{"compound": "α-Al2O3", "space_group": "R-3c", "system": "Sc on Al's site, net spin 0 μB at charge 0 and 1 μB at charge -1", "method": "DFT-r2SCAN", "ΔQ (0/-1) [amu^½ Å]": 1.10, "largest single-atom relaxation between charge states 0 and -1 [Å]": 0.09}
{"compound": "4H-SiC", "system": "(As_Si + P_C) complex, hexagonal C site plus cubic (k) Si site, M(q = +1) = 1 μ_B, M(q = 0) = 0 μ_B", "method": "DFT-HSE06", "remark": "one charge is never the lowest (negative U); the same atoms are lower as another defect", "ΔQ (+1/0) [amu^½ Å]": 2.24, "largest single-atom relaxation between charge states +1 and 0 [Å]": 0.24}
{"compound": "monoclinic ZrO2", "space_group": "P21/c", "system": "Cd on Zr's site, net spin 1 μB at charge +1 and 0 μB at charge 0", "method": "DD-r2SCAN", "remark": "the same atoms are lower as another defect", "ΔQ (+1/0) [amu^½ Å]": 2.67, "largest single-atom relaxation between charge states +1 and 0 [Å]": 0.18}
{"compound": "diamond cubic Si", "space_group": "Fd-3m", "system": "Zn on Si's site next to interstitial Cu, net spin 1 μB at charge 0 and 0 μB at charge -1", "method": "DD-r2SCAN", "ΔQ (0/-1) [amu^½ Å]": 1.46, "largest single-atom relaxation between charge states 0 and -1 [Å]": 0.11}
{"compound": "monoclinic HfO2", "system": "(Ti_Hf + Li_i) complex, net magnetization 1 μB (q = 0), 2 μB (q = -1)", "method": "DFT-HSE06", "ΔQ (0/-1) [amu^½ Å]": 1.58, "largest single-atom relaxation between charge states 0 and -1 [Å]": 0.18}
{"compound": "Ga on Hf's site near the interface of amorphous HfO2 on amorphous In3GaZn2O8", "system": "2.0 Å into the amorphous HfO2 from interface 2, at a site bonded to 7 O", "method": "DFT-HSE06", "remark": "one site in one model; a metastable level; involves a charge at which the stack's own anions bond to each other; this method missed its lab check; includes rebonding", "ΔQ (+1/0) [amu^½ Å]": 15.5}
{"compound": "α-quartz SiO2", "space_group": "P3221", "system": "(Ge_Si + V_O) complex, net magnetization 1 μB (q = -1), 0 μB (q = -2)", "method": "DFT-r2SCAN", "remark": "the same atoms are lower as another defect", "ΔQ (-1/-2) [amu^½ Å]": 3.96, "largest single-atom relaxation between charge states -1 and -2 [Å]": 0.39}
{"compound": "wurtzite AlN", "space_group": "P63mc", "system": "interstitial O, net spin 0 μB at charge 0 and 1 μB at charge -1", "method": "HISS", "remark": "one charge is never the lowest (negative U)", "ΔQ (0/-1) [amu^½ Å]": 4.50, "largest single-atom relaxation between charge states 0 and -1 [Å]": 0.82}
{"compound": "rutile TiO2", "system": "Ru_Ti, total spin moment of 3 μB in the +1 charge state and 2 μB in the 0 charge state, with a metastable structure in the +1 charge state", "method": "DD-r2SCAN", "remark": "depends on the cell's size", "ΔQ (+1/0) [amu^½ Å]": 1.79, "largest single-atom relaxation between charge states +1 and 0 [Å]": 0.08}
{"compound": "HfZrO4", "space_group": "Pc", "system": "vacancy of O next to interstitial H, on the O site with 2 Hf + 1 Zr neighbours at a mean 2.11 Å, net spin 1 μB at charge +2 and 0 μB at charge +1, in a metastable form at charge +2", "method": "DD-r2SCAN", "remark": "one charge is never the lowest (negative U); the pair isn't bound at some charges", "ΔQ (+2/+1) [amu^½ Å]": 3.29, "largest single-atom relaxation between charge states +2 and +1 [Å]": 0.17}
{"compound": "β-Si3N4", "space_group": "P63/m", "system": "(Ti_Si + V_N) complex, N site, CN = 3 (Si), d_avg = 1.73 Å, M = 0 μB (q = +3), 1 μB (q = +2), metastable at q = +3", "method": "HISS", "remark": "one charge is never the lowest (negative U)", "ΔQ (+3/+2) [amu^½ Å]": 3.14, "largest single-atom relaxation between charge states +3 and +2 [Å]": 0.53}
{"compound": "interstitial O near the interface of amorphous Al2O3 on amorphous InGa3Zn2O8", "system": "1.9 Å into the amorphous InGa3Zn2O8 from interface 1, bonded to 2 Ga + 1 Zn at charge +1, bonded to 1 Ga + 1 In + 1 Zn at charge -2", "method": "DFT-HSE06", "remark": "one site in one model; a metastable level; the glass itself may hold the carrier; the defect moves or rebonds away from this site; its depth differs with its charge; this method missed its lab check; includes rebonding", "ΔQ (0/-1) [amu^½ Å]": 19.7}
{"compound": "wurtzite GaN", "space_group": "P63mc", "system": "(Sn_Ga + H_i) complex, total spin moment of 1 μB in the +1 charge state and 0 μB in the 0 charge state, with a metastable structure in the +1 charge state", "method": "DFT-HSE06", "remark": "one charge is never the lowest (negative U)", "ΔQ (+1/0) [amu^½ Å]": 1.96, "largest single-atom relaxation between charge states +1 and 0 [Å]": 0.28}